DFT results

crystal	space group	case	theory	remark	result
orthorhombic NiHf2O5	Cmcm	-	PBE+U	-	cell volume per atom 13.4 A^3/atom
tetragonal CsAgFCl	P4/mmm	-	PBEsol	-	lowest ω_opt(Γ) (< 0 if imaginary) -152.4 cm-1
gamma′-Ni3Al	Pm-3m	+1.6% uniaxial strain along [001]	PBEsol	-	cell volume per atom 10.9 A^3/atom
NbW	Pm-3m	-	r2SCAN	doubtful: it includes the strain energy of another functional's geometry	relative energy vs. Cmmm ordering 8.984 meV/atom
trigonal Ti2YScO6	P3m1	-	SCAN	-	total magnetic moment per atom 0.20 μB per atom
orthorhombic HfZrSi2	Pmc21	+0.8% biaxial strain in the (010) plane	PBE	-	lattice parameter a 3.828 angstrom; cell parameter along the b axis 5.264 angstrom; c 7.017 angstrom; D_calc 7.655 g/cc; average nearest-neighbor distance ⟨d_NN⟩ 2.609 angstrom; minimum distance from Hf to its nearest neighbors 2.734 angstrom
θ-Al2O3	C2/m	+4.5% biaxial strain in the (001) plane	PBE	doubtful	direction-averaged hole mass m_h (harmonic mean) 1.354 m₀; elastic strain energy 45.49 meV/atom
monoclinic SnMgSiGeN4	Cm	-	HSE06@PBE	-	theoretical minimum direct band gap 2.471 eV
rhombohedral In2SeS	R3m	-	SCAN	-	theoretical bandgap energy 0.75 eV
rhombohedral Al4C2Si	R3m	-	PET-MAD-S 1.6 (machine-learned potential)	doubtful: it relaxed to a cell whose proportions differ from the given one's by over 8%	cell volume per atom 13.7 A^3/atom
trigonal In2BNAs2	P3m1	-	PET-MAD-S 1.6 (machine-learned potential)	-	lowest ω_opt(Γ) (< 0 if imaginary) 37.81 cm-1
cubic Tl3FeF6	Fm-3m	-	PBE+U	-	total magnetic moment per atom 0.00 μB per atom
tetragonal AlCd2	I4/mmm	on the lattice of AlAu2	MACE-MPA-0 (machine-learned potential)	-	lowest ω_opt(Γ) (< 0 if imaginary) 149.0 cm-1
TiSiO4	P2	-	rigid-ion Morse (force field)	without LO-TO splitting	highest phonon wavenumber at q = 0 (without LO–TO splitting) 1028 cm-1
Zn2SSe	R-3m	-	PBEsol	-	bulk modulus K 91 GPa
trigonal RuRhCo2	P3m1	-1.5% biaxial strain in the (0001) plane	LDA	-	near-Fermi-level density of states (DOS, window half-width ≈ 0.2 eV) 1.077 states/eV per atom; ⟨v_F⟩ 3.679 10⁵ m/s; spin polarization around the Fermi energy 2.93 %; maximum local spin moment 1.458 μB; elastic strain energy 11.01 meV/atom; mean in-plane normal stress in the tension-positive convention -10.50 GPa
monoclinic Co6AsP	C2	-0.5% biaxial strain in the (010) plane	PBEsol	-	lattice parameter a 12.38 angstrom; cell parameter along the b axis 4.405 angstrom; c 8.730 angstrom; D_calc 8.816 g/cc; average nearest-neighbor distance ⟨d_NN⟩ 2.228 angstrom; minimum distance from As to its nearest neighbors 2.258 angstrom
Ru2Ni3Sn2	Pnma	-	PBE	-	lattice parameter a 8.508 angstrom; cell parameter along the b axis 4.183 angstrom; c 12.01 angstrom
NbMoN2	P-3m1	+2% biaxial strain in the (10-10) plane	PBEsol	-	c 5.824 angstrom; D_calc 8.656 g/cc; average nearest-neighbor distance ⟨d_NN⟩ 2.190 angstrom; minimum distance from Mo to its nearest neighbors 2.180 angstrom; longest Mo bond length in the first coordination shell 2.192 angstrom; lattice strain perpendicular to the (10-10) planes -1.385 %
InGaSe2	-	ultrathin sheet, on the lattice of InGaS2	PBE0@PBE	-	theoretical bandgap energy 3.19 eV
monoclinic CaCoV2O7	P21	-	r2SCAN	-	total magnetic moment per atom 0.45 μB per atom
orthorhombic CdSnO3	Pnma	+2.25% uniaxial strain along [010]	PET-OMat-S+D3(BJ) (machine-learned potential)	-	cell volume per atom 12.6 A^3/atom
orthorhombic CuGaF4	Cmmm	-	PBE+D3(BJ)	doubtful	near-Fermi-level density of states (DOS, window half-width ≈ 0.2 eV) 0.230 states/eV per atom
cubic BaSrRuTiO6	F-43m	-	PBE	-	spin polarization around the Fermi energy -80.74 %